Computed values

Task: estimate the GGA-PBEsol result for the neutral V_Ag defect (site 2 of 2) in AgH2SO5 (space group P-1, No. 2) (36-atom simulation cell, with respect to the elemental phases).
Answer: formation enthalpy 1.51 eV

Q: What does r2SCAN+rVV10 give for Zn2CdTe3 (space group Cmc21)?
A: The mean atomic volume is 30.1 Å^3/atom.

Task: estimate the revTPSS result for an atomically thin sheet of ordered Sb2S0.5Se0.5Te2 (remark: doubtful).
Answer: ionisation energy 4.90 eV

Task: estimate the LDA result for the (101) surface of Mg2TiAu3 (space group P4/mmm) (9.1 Å film).
Answer: calculated electronic band gap 0.00 eV